First-principles data

| formula | symmetry | functional | result |
|---|---|---|---|
| Ta₂Fe₆B | I4/mmm | r2SCAN meta-GGA | mean Bader charge (Ta) 1.07 e; mean Bader charge (Fe) -0.24 e; mean Bader charge (B) -0.73 e |
| beta-BaB₄O₇ | - | r2SCAN meta-GGA | mean Bader charge (Ba) 1.66 e; mean Bader charge (B) 2.44 e; mean Bader charge (O) -1.63 e |
| KNiUTe3 | Cmcm | r2SCAN+rVV10 | mean Bader charge (K) 0.81 e; mean Bader charge (Ni) 0.11 e; mean Bader charge (U) 1.70 e; mean Bader charge (Te) -0.87 e |
| Ru2AlSi | P4/mmm | r2SCAN meta-GGA | mean Bader charge (Ru) -1.41 e; mean Bader charge (Al) 2.21 e; mean Bader charge (Si) 0.60 e |
| FrK₄Br₅ | Immm | r2SCAN+rVV10 | mean Bader charge (Fr) 0.82 e; mean Bader charge (K) 0.85 e; mean Bader charge (Br) -0.84 e |
| K₃Mg₂HgF₉ | P3̄m1 | r2SCAN meta-GGA | mean Bader charge (K) 0.90 e; mean Bader charge (Mg) 1.79 e; mean Bader charge (Hg) 1.32 e; mean Bader charge (F) -0.85 e |
| Ir3Si2 | P-3m1 | r2SCAN meta-GGA | mean Bader charge (Ir) -1.10 e; mean Bader charge (Si) 1.66 e |
| Sr2P4O12·6H2O | P-1 | r2SCAN meta-GGA | mean Bader charge (Sr) 1.73 e; mean Bader charge (H) 0.62 e; mean Bader charge (P) 3.86 e; mean Bader charge (O) -1.47 e |
| Sr2CdBiSb | Cmc21 | r2SCAN+rVV10 | mean Bader charge (Sr) 1.40 e; mean Bader charge (Cd) 0.08 e; mean Bader charge (Bi) -1.36 e; mean Bader charge (Sb) -1.51 e |
| In₂SnTe₂ | C2/m | r2SCAN+rVV10 | mean Bader charge (In) 0.43 e; mean Bader charge (Sn) 0.59 e; mean Bader charge (Te) -0.73 e |
| La₃Rh₂Zn₄ | C2/m | r2SCAN meta-GGA | mean Bader charge (La) 1.41 e; mean Bader charge (Rh) -1.32 e; mean Bader charge (Zn) -0.39 e |
| RhPd₂Be₃ | P4/mmm | r2SCAN meta-GGA | mean Bader charge (Rh) -2.04 e; mean Bader charge (Pd) -1.31 e; mean Bader charge (Be) 1.55 e |
| PdGe₄ | P4/nbm | r2SCAN+rVV10 | mean Bader charge (Pd) -0.54 e; mean Bader charge (Ge) 0.13 e |
| C₁₀H₁₃BiI₂O₂ | C2/c | r2SCAN+rVV10 | mean Bader charge (H) 0.06 e; mean Bader charge (C) 0.12 e; mean Bader charge (Bi) 1.43 e; mean Bader charge (O) -1.13 e; mean Bader charge (I) -0.55 e |
| Ag₃ReBr₂F₆ | C2/m | r2SCAN meta-GGA | mean Bader charge (Ag) 0.63 e; mean Bader charge (Re) 2.89 e; mean Bader charge (Br) -0.43 e; mean Bader charge (F) -0.65 e |
| ScNbZn₆ | P4/mmm | r2SCAN meta-GGA | mean Bader charge (Sc) 1.47 e; mean Bader charge (Nb) 0.78 e; mean Bader charge (Zn) -0.37 e |
| La₃Ag₂Zn₃ | Cmcm | r2SCAN meta-GGA | mean Bader charge (La) 1.29 e; mean Bader charge (Ag) -0.96 e; mean Bader charge (Zn) -0.66 e |
| C₁₈H₁₆F₄N₂ | P1̄ | r2SCAN+rVV10 | mean Bader charge (C) 0.25 e; mean Bader charge (H) 0.05 e; mean Bader charge (N) -1.22 e; mean Bader charge (F) -0.69 e |
| Sc₄Mg₃Fe | P4/mmm | r2SCAN meta-GGA | mean Bader charge (Sc) 0.98 e; mean Bader charge (Mg) -0.51 e; mean Bader charge (Fe) -2.42 e |
| Sc11Ni4Zn9 | Cmmm | r2SCAN meta-GGA | mean Bader charge (Sc) 1.44 e; mean Bader charge (Ni) -1.44 e; mean Bader charge (Zn) -1.13 e |
| Sc₄MgIn₅ | P4/mmm | r2SCAN meta-GGA | mean Bader charge (Sc) 1.24 e; mean Bader charge (Mg) 1.49 e; mean Bader charge (In) -1.29 e |
| Zr₂₁S₈ | I4/m | r2SCAN meta-GGA | mean Bader charge (Zr) 0.62 e; mean Bader charge (S) -1.64 e |
| Pd2AuSe3 | P-3m1 | r2SCAN meta-GGA | mean Bader charge (Pd) 0.23 e; mean Bader charge (Au) 0.05 e; mean Bader charge (Se) -0.17 e |
| C₆H₁₆GaNO | P2₁ | r2SCAN+rVV10 | mean Bader charge (N) -1.19 e; mean Bader charge (H) 0.04 e; mean Bader charge (Ga) 1.51 e; mean Bader charge (C) 0.04 e; mean Bader charge (O) -1.23 e |